Computed values

MnFe2Pd2Ni7 (Pmm2), -3% biaxial strain parallel to (001)
functional: PBEsol
magnetic moment per atom: 1.16 Bohr magnetons per atom